C₁₈H₁₂ClN₅ (P1̄) | r²SCAN+rVV10 | distance between the nearest carbon and hydrogen atoms 1.08 Å | distance between the nearest carbon and nitrogen atoms 1.32 Å | nearest-neighbour C–C distance 1.39 Å | distance between the nearest carbon and chlorine atoms 1.74 Å